{"compound": "Mo2Si (molybdenum silicide)", "space_group": "I4/mcm, tetragonal", "system": "(100) face, terminated by Mo over Si", "method": "DFT-r2SCAN", "E_surf [J/m^2]": 2.98}
{"compound": "(001)-oriented Pr(HPO3)(H2PO2)·2H2O surface", "space_group": "P212121, orthorhombic", "system": "terminated by H over H and H", "method": "r2SCAN+rVV10", "E_surf [J/m^2]": 0.18}